| Compound | Symmetry | System | Theory | Result | experimental value |
|---|---|---|---|---|---|
| Ga5AlSb6 | #3 | neutral vacancy on the Ga sublattice (site 3 of 3), 24-atom supercell, referenced to the pure elements | r²SCAN | defect formation energy 2.47 eV | - |
| 2H-tin disulfide | #164 | freestanding sheet, 2-layer | PBE+D3(BJ) | electron affinity 5.20 eV | SnS2 (P-3m1): electron affinity = 4.24 eV |
| Ir3Ni2 | #12 | (100) surface plane, 7.5 Å thick film | LDA | density of states within about 0.2 eV of the Fermi level 1.593 states/eV per atom | - |
| BaSrNb2O6 | P4/mmm | neutral O vacancy (4-fold site), 30-atom cell | PBE | mean outward shift of the defect site's first shell of neighbours -0.011 Å; largest shift of a host atom 0.062 Å | - |